crystal & space group & functional & formation energy referenced to the I4̄2m phases of CuHg₂GaSe₄ and CuCd₂GaSe₄ [meV atom⁻¹] \\
\hline
ordered CuCd₀.₅Hg₁.₅GaSe₄ & C2, monoclinic & r2SCAN & 0.601 \\